Q: What does SOGGA give for Na3K3Sb2AsH3 (R3, no. 146)?
A: The directionally averaged hole effective mass (harmonic mean) is 0.707 m₀.